Relaxed structures from a DFT study of the gas-phase ligand exchange Ti(N(CH3)2)2Cl2 + Si2H6 → TiH(N(CH3)2)Cl2 + CH3N(CH3)SiH2SiH3

They can include metastable forms and fragments. Learned potentials proposed many of the starting structures.

The products' complex (4 C, 2 Cl, 18 H, 2 N, 2 Si and 1 Ti atoms, singlet), relaxed in ωB97X-D3(BJ):
29
pbc="F F F"
Ti 0.044 0.947 -0.286
C -1.819 3.09 0.671
H -1.572 4.122 0.979
H -2.667 2.743 1.289
H -2.128 3.104 -0.381
N -0.661 2.23 0.854
C -0.204 2.23 2.239
H -1.015 1.917 2.92
H 0.646 1.549 2.377
H 0.127 3.244 2.528
C -0.789 -1.695 -1.751
H -1.357 -1.013 -2.399
H -1.388 -1.899 -0.852
H -0.615 -2.643 -2.289
N 0.494 -1.065 -1.363
C 1.341 -0.877 -2.562
H 1.603 -1.849 -3.019
H 0.798 -0.274 -3.304
H 2.263 -0.351 -2.284
Cl 2.246 1.057 0.172
Cl -0.846 1.657 -2.218
Si 0.398 -2.099 1.944
H 1.084 -3.199 2.686
H 0.64 -0.836 2.679
H -1.053 -2.412 1.909
Si 1.322 -2.136 -0.189
H 1.162 -3.516 -0.739
H 2.767 -1.825 -0.19
H -0.822 -0.198 0.579
